Calculated properties

Crystal & Space group & Case & Theory & Remark & ΔE$_f$ [eV] \\
\hline
YCoSi & P4/nmm & neutral Y vacancy, 24-atom cell, from the pure elements & r²SCAN & - & 3.37 \\
In$_4$Al$_3$P$_5$Sb$_2$ & Cm & neutral In monovacancy (site 3 of 4), 42-atom supercell, elemental reference states & r2SCAN+D3(BJ) & - & 2.58 \\
InAl3AsSb3 & Pm & neutral Sb vacancy (next to 2 Al and 2 In), 32-atom cell, from the pure elements & r²SCAN & doubtful & 2.46 \\
Mg3Pb4S3Se4 & R3m & neutral Pb vacancy (site 1 of 4), 42-atom cell, from the pure elements & PET-OMat-S (machine-learned potential) & - & 1.48 \\
In$_3$Ga$_2$Al$_2$As$_7$ & P1 & neutral As antisite on the Ga site (site 2 of 2), 28-atom supercell, elemental reference states & PBEsol & - & 1.86 \\
monazite europium(III) phosphate & - & neutral Eu self-interstitial, 24-atom supercell, elemental reference states & r²SCAN & - & -2.31 \\
Sr8ZnBi5 & I-4 & neutral Zn-on-Bi antisite (site 1 of 2), 28-atom cell, from the pure elements & r²SCAN & - & 3.00 \\
Ca$_2$Cu$_3$ZnGe$_4$ & P$\bar{4}$m2 & neutral Cu antisite on the Ge site (site 2 of 3), 30-atom supercell, elemental reference states & HSE06 & doubtful: it includes the strain energy of another functional's geometry & 0.21 \\
MgLaSn & P6$_3$/mmc & neutral Mg monovacancy, 36-atom supercell, elemental reference states & PBEsol & - & 0.60 \\
In$_3$Al$_2$P$_3$As$_2$ & Imm2 & neutral In antisite on the As site (next to 4 In), 30-atom supercell, elemental reference states & PET-OMAD-S (machine-learned potential) & - & 2.11 \\
Hf$_3$Se$_4$Te$_2$ & P3m1 & neutral Te monovacancy (site 2 of 2), 36-atom supercell, elemental reference states & r²SCAN & doubtful: it includes the strain energy of another functional's geometry & 3.19 \\
SnCr2Te4 & I41/amd & neutral Te vacancy, 28-atom cell, from the pure elements & r²SCAN & - & 1.25 \\
AsP3 & R3m & neutral P vacancy (site 3 of 3), 64-atom cell, As-rich & BEEF-vdW & doubtful: it includes the strain energy of another functional's geometry & 1.03 \\
SnSiGe2 & C222 & neutral Si vacancy (site 1 of 2), 24-atom cell, from the pure elements & LDA & - & 2.40 \\
Ta4CrFe3 & P4/mmm & neutral C interstitial, 32-atom cell, from the pure elements & r²SCAN & - & -0.69 \\
ordered Ga$_{0.8}$Al$_{0.2}$As & I$\bar{4}$m2 & neutral As monovacancy (site 1 of 3), 50-atom supercell, elemental reference states & r²SCAN & - & 4.14 \\